RPBE//r2SCAN+rVV10 run on GaF₃(01-12) (6-fold coordinated site), reaction Ga(HCOO)* + F* + HCOOH(g) → Ga(HCOO)2* + HF(g) at a top Ga atom (originally bonded to 6 F), 2.01 nm² cell (remark: not checked against measurements; a state may be metastable) finished: reaction energy of the ligand's uptake = 0.26 eV
r2SCAN+rVV10 run on α-AlF₃(01-12), six-coordinated site, reaction Al(NMe2)* + F* + Ga(NMe2)3(g) → Al(NMe2)2* + GaF(NMe2)2(g) at a top Al atom (originally bonded to 6 F), 1.92 nm² cell (remark: not checked against measurements; a state may be metastable) finished: reaction energy of the ligand's uptake = 0.66 eV